Computed values

We ran PBE+D3(BJ) on a 2D form of InTe (bilayer, 180° twist, Te on top of In) and found that its electron affinity (EA) is 4.1 eV.

When 3R-MoSSe (R3m) is calculated with PET-OMat-S+D3(BJ) (machine-learned potential), the volume per atom is 18 Å3/atom.

When a 2D form of GaSe is calculated with rVV10, the electron affinity (EA) is 4.1 eV.

We ran PET-MAD-S 1.6 (machine-learned potential) on Nb6IrAu (P-4m2) (2 + 2 superlattice) and found that its E_form is -0.3 eV/atom.

When ordered AlAs0.5P0.5 (P-4m2) (4/4 superlattice) is calculated with GGA-PBE, the volume per atom is 22 Å3/atom.

We ran GGA-PBEsol on zircon-type BTaO4 (remark: doubtful) and found that its effective mass of electrons is 3.66 m0.

When W6ReMo (P2/m) (1/1 superlattice) is calculated with GGA-PBEsol (remark: doubtful: the k-mesh, or the interpolation on it, may be too coarse), the lattice parameter along the a axis is 2.727 angstrom and the unit-cell edge length b is 4.437 angstrom.

When a 2D form of MoTe2 is calculated with LDA, the calculated smallest valence-to-conduction band gap at the same k-point is 1.247 eV.